First-principles data

Formula & Symmetry & Case & Theory & Remark & Result \\
\hline
Ge(110), with one H on each top Ge atom, after adsorbing 17.7 O per nm² & - & removal of one surface atom as Ge(g), 1.36 nm² cell & r2SCAN+rVV10 & not checked against measurements; a rebuilt layer, which a real surface needn't reach; an upper bound & lowest removal energy found among the sites, with any ligands supplied by the surface 8.19 eV \\
amorphous In-Ga-Zn oxide (In:Ga:Zn = 5:1:6) & - & O atom (bonded to 1 In, 1 Ga and 1 Zn; 2.85 Å from the defect) at an O vacancy with one H 2.7 Å away (charge -1; as H on metal; the missing O was bonded to 2 In and 2 Zn; the metals nearest to the vacant site are In at 1.7 Å, Zn at 1.9 Å, In at 2.0 Å, Zn at 2.7 Å and Ga at 3.6 Å) & HSE06 on r2SCAN geometries & such values missed their lab check; a learned potential made the glass; it may ionize in a larger cell; metals trap two of the electrons, and in HSE06 such forms are almost never as stable as charge +1; the sign means little, as η is near 1 & nuclear quadrupole coupling constant C_Q of ¹⁷O 5.31 MHz \\
monoclinic HfO2 & P21/c & Nb on Hf's site next to S on O's site, in its lowest form at each charge & HSE & the supercell may bias an open shell's anisotropy; not checked against measurements & strain derivative of the defect formation energy, dE_f/dε, for biaxial tension in the (001) plane, q = -1, EF at the VBM -311 meV/%; dE_f/dε (uniaxial stress ∥ [100], tensile ε > 0, q = -1, EF = E_VBM) -65 meV/% \\
formation of CuC2F3O2(g) from 1/4 Cu4(O2CCF3)4(s) & - & molecular crystal, SG P21/c, 4 f.u./primitive cell, disordered structure treated as ordered & rev-vdW-DF2 & this method missed its lab check on differences between like compounds; this functional's sublimation energies depend on the pseudopotentials & sublimation energy excluding zero-point and thermal contributions 254.5 kJ/mol; enthalpy of sublimation at 298 K, estimated as the static sublimation energy minus 2RT 249.5 kJ/mol \\
fluorinated (110) face of rutile-phase SnO2 carrying 9.3 fluorine atoms per square nanometer & - & ligand transfer F* + Hhfac → hfac* + HF, which hands hfac to a top Sn atom (originally bonded to 5 O and 1 F), cell area 1.29 nm² & rev-vdW-DF2//r2SCAN+rVV10 & not checked against measurements; sensitive to the slab's thickness & adsorption energy before reaction (negative if bound) -0.46 eV; energy of reaction from the isolated reactants to the adsorbed products, without desorption 0.27 eV; reaction energy with the surface in its lowest-energy configuration found, separated reactants to separated products 0.42 eV \\
BaTiO3 (perovskite, 8 f.u. cell, 1 Y in place of Ti, 1 F in place of O) & - & minimum-energy configuration among those sampled, fully optimized, P1 symmetry, a ≤ b ≤ c in pseudocubic notation & r2SCAN+rVV10 & not checked against measurements; the cell is polar, so this may be a frozen ferroelectric's response; includes local shifts around the defects & ionic polarisation using formal charges 22.0 μC cm⁻² \\
H adatom on acetylacetonate-covered Mo(110) (1.7 ligands nm⁻²) & - & 1.75 nm² cell, acac: acetylacetonate & rev-vdW-DF2 & the search may have missed a lower arrangement of the layer & Bader charge on the adsorbate (net) -0.47 e; ΔΦ (after minus before adsorption) -0.07 eV; wavenumber of the stiffest harmonic adsorbate mode 1136 cm-1 \\
rutile GeO2 & P42/mnm & Mn on Ge's site, net spin 3 μB at charge 0 and 4 μB at charge -1 & DD-r2SCAN & - & transition level ε(0/−) measured from the VBM 2.79 eV; transition level ε(0/−) measured down from the CBM 2.21 eV \\
bare AlN(10-10) & - & surface Al atom (bonded to 3 N, and to O of the adsorbate; level with the adsorbate-free surface's top heavy atom; one of 2 alike) beside reacted hexafluoroacetylacetone (enol) (split into C5H2F5O2 (on Al and N) and F (on Al)), coverage 1.08 per nm² & PBEsol ΔSCF on r2SCAN+rVV10 geometries & its lab check passed, but had no case like this; its calibration, in a metal, may not carry over; other products may be lower & Al 2p3/2 binding energy (referenced to the vacuum level of the adsorbate-free surface, calibrated to one measured line) 78.57 eV \\
transition state of the gas-phase protolysis Mo(CH2CHCH2)Cp(CO)2 + CH3CH(CH3)OH → Mo(CH3CH(CH3)O)Cp(CO)2 + CH3CHCH2 & - & singlet PES & ωB97X-D3(BJ) & - & d(Mo–C) of the breaking bond 2.46 Å; breaking-bond Mo-C MBO 0.80; d(H–O) of the breaking bond 1.25 Å; breaking-bond H-O MBO 0.37; Mo···O separation in the nascent bond 2.10 Å; Mayer bond index for the forming Mo-O bond 0.44 \\
additional silver atom in the amorphous InGaZnO4 matrix & - & q = +2, EF = Eg/2 above the VBM, average of the lowest-energy sites of all cells & r2SCAN+rVV10 on r2SCAN geometries & not checked against measurements; a learned potential made the glass & solution energy relative to bulk Ag 0.35 eV; formation energy with μ_Ag set to the energy of an isolated Ag atom -2.82 eV \\
the reaction Pt(CH2CHCH2)* → Pt* + CH2CHCH2* on Pt(111) & - & - & rev-vdW-DF2 & this method missed its lab check & activation energy from the adsorbed reactant 0.72 eV \\